(Al, H) co-doped rutile TiO2 (1 Ti-site Al and 1 interstitial H in 8 f.u.), (110) film, +2% biaxial misfit strain, most stable of the configurations tested, P1 phase, ideal rutile frame with a ≤ b, mechanically clamped single domain at 0 K by GGA-PBEsol (remark: the same calculation in r2SCAN+rVV10 missed its lab check; the cell is polar, so this may be a frozen ferroelectric's response; undoped rutile TiO2 comes out much too soft) → large-signal out-of-plane permittivity over ±1 MV/cm 94.4, induced OOP polarization at 1 MV/cm (dielectrically stiffer sense) 7.35 μC/cm², capacitive energy density at 1 MV/cm (E ⊥ film plane, stiffer bias direction) 3.38 J/cm³
perovskite LaScO3, (111) film at 0% biaxial strain, space group P21/c, pseudocubic axes a ≤ b ≤ c, single domain at 0 K and fixed strain by DFT-LDA (remark: not checked against measurements; functionals give different space groups) → large-signal out-of-plane permittivity over ±1 MV/cm 29.5, out-of-plane induced polarization at 1 MV/cm 2.52 μC/cm², stored energy density at an out-of-plane field of 1 MV/cm 1.26 J/cm³
perovskite-type CaTiO3 with 2 Y on the Ti sublattice and 1 vacancy on the O sublattice per 8 formula units, lowest-energy config. found, stress = 0, SG P1, pseudocubic a ≤ b ≤ c, single domain, 0 K, const. strain by DFT-LDA (remark: the same calculation in r2SCAN+rVV10 missed its lab check; the cell is polar, so this may be a frozen ferroelectric's response; r2SCAN+rVV10 overestimates undoped CaTiO3's permittivity) → b-axis large-signal dielectric constant κ for a ±1 MV/cm field swing 48.4, polarization change ΔP along b under a field of 1 MV/cm applied in the stiffer sense 3.95 μC/cm², stored energy density at 1 MV/cm along the b axis for the stiffer field polarity 1.98 J/cm³, field-induced polarization at 1 MV/cm along b in the softer sense 4.45 μC/cm², stored energy density at 1 MV/cm along the b axis for the softer field polarity 2.32 J/cm³
PrAlO3 perovskite, unstressed R-3c cell, pseudocubic setting a ≤ b ≤ c, monodomain, constant strain, 0 K by r2SCAN+rVV10 with PBEsol's Born charges and ε∞ (remark: not checked against measurements) → effective k value along c over ±1 MV/cm 23.2, induced dipole moment per unit volume along c in a 1 MV/cm field 1.97 μC/cm², dielectric energy density at an applied field of 1 MV/cm in the c direction 0.99 J/cm³
Al-doped rutile TiO2 with 2 Al replacing Ti and 1 O vacancy per 16 formula units, pseudomorphic (101) film on RuO2, lowest-energy arrangement identified, space group P1, parent rutile axes, single-domain constant-strain response at 0 K by r2SCAN+rVV10 with PBEsol's Born charges and ε∞ (remark: this method missed its lab check; the rutile cell can't hold a distortion that may lower it; for one orientation of the dopants; the cell is polar, so this may be a frozen ferroelectric's response; undoped rutile TiO2 comes out much too soft) → large-signal out-of-plane permittivity over ±1 MV/cm 174, induced OOP polarization at 1 MV/cm (dielectrically stiffer sense) 14.58 μC/cm², capacitive energy density at 1 MV/cm (E ⊥ film plane, stiffer bias direction) 5.88 J/cm³
Ruddlesden-Popper Sr2ZrO4, (001) film at 0% biaxial strain, space group P42/ncm, the ideal Ruddlesden-Popper cell's axes a ≤ b, single domain at 0 K and fixed strain by GGA-PBEsol (remark: not checked against measurements) → large-signal out-of-plane permittivity over ±1 MV/cm 15.4, out-of-plane induced polarization at 1 MV/cm 1.27 μC/cm², stored energy density at an out-of-plane field of 1 MV/cm 0.63 J/cm³
anatase TiO2 supercell of 8 formula units containing 2 N substituted for O and 1 O vacancy, lowest-energy configuration in the search, zero-stress geometry, symmetry C2/m, a ≤ b along the parent anatase axes, single-domain crystal at constant strain, 0 K by DFT-LDA (remark: the same calculation in r2SCAN+rVV10 missed its lab check) → b-axis large-signal dielectric constant κ for a ±1 MV/cm field swing 53.5, field-induced polarization along b at 1 MV/cm 4.65 μC/cm², energy storage density at 1 MV/cm along b 2.29 J/cm³
anatase modification of TiO2, (112)-oriented film under +0.5% biaxial strain, space group C2/c, axes of the ideal anatase cell with a ≤ b, single domain, 0 K, constant strain by GGA-PBEsol (remark: the same calculation in r2SCAN+rVV10 missed its lab check) → large-signal out-of-plane permittivity over ±1 MV/cm 54.0, out-of-plane induced polarization at 1 MV/cm 4.69 μC/cm², stored energy density at an out-of-plane field of 1 MV/cm 2.33 J/cm³
layered Ruddlesden-Popper perovskite Ba3Zr2O7, (001) epilayer, in-plane strain 0%, space group I4/mmm, Ruddlesden-Popper prototype axes a ≤ b, monodomain, strain clamped, T = 0 K by r2SCAN+rVV10 with PBEsol's Born charges and ε∞ (remark: not checked against measurements; functionals give different space groups) → large-signal out-of-plane permittivity over ±1 MV/cm 23.8, out-of-plane induced polarization at 1 MV/cm 2.02 μC/cm², stored energy density at an out-of-plane field of 1 MV/cm 1.01 J/cm³
Ga-doped rutile TiO2 with 2 Ga replacing Ti and 1 O vacancy per 8 formula units, lowest-energy configuration found, (110) film epitaxially strained to MoO2, space group P1, ideal rutile axes with a ≤ b, single domain at 0 K and constant strain by DFT-LDA (remark: the same calculation in r2SCAN+rVV10 missed its lab check; for one orientation of the dopants; the cell is polar, so this may be a frozen ferroelectric's response; undoped rutile TiO2 comes out much too soft) → large-signal out-of-plane permittivity over ±1 MV/cm 35.2, induced OOP polarization at 1 MV/cm (dielectrically stiffer sense) 2.97 μC/cm², capacitive energy density at 1 MV/cm (E ⊥ film plane, stiffer bias direction) 1.46 J/cm³
lanthanum- and tantalum-doped TiO2 anatase (1 La and 1 Ta in place of titanium in 8 formula units), most stable of the configurations tested, unstressed P1 structure, axes as in ideal anatase with a ≤ b, single-domain constant-strain values at 0 K by DFT-LDA (remark: the same calculation in r2SCAN+rVV10 missed its lab check; the cell is polar, so this may be a frozen ferroelectric's response) → dielectric constant along a between fields of ±1 MV/cm 40.8, change in a-axis polarization from 0 to 1 MV/cm for the field polarity with the smaller response 3.41 μC/cm², energy storage density (ESD) at 1 MV/cm in the stiffer of the ±a directions 1.68 J/cm³, induced polarization along the a axis at 1 MV/cm for the softer field polarity 3.63 μC/cm², Wst (1 MV/cm, E ∥ a, softer sense) 1.83 J/cm³
perovskite SrTiO3 with 3 Ba for Sr in 4 formula units, lowest arrangement found, (110) film at 0% biaxial strain, space group Pm, pseudocubic axes a ≤ b, single domain at 0 K and fixed strain by DFT-LDA (remark: the same calculation in r2SCAN+rVV10 missed its lab check; for one orientation of the dopants; seems to include a switch that may be irreversible; the cell is polar, so this may be a frozen ferroelectric's response; omits the quantum motion that keeps real SrTiO3 non-polar) → large-signal out-of-plane permittivity over ±1 MV/cm 314, induced OOP polarization at 1 MV/cm (dielectrically stiffer sense) 6.64 μC/cm², capacitive energy density at 1 MV/cm (E ⊥ film plane, stiffer bias direction) 3.01 J/cm³